Calculations on ZnZr(BO3)2 (R-3) with HSE06 yield a net magnetization of 0.0 μB per atom. With r2SCAN, we obtain for Sc2Zr3Pb2B8 (P-3m1) a net magnetization of 0.0 μB per atom.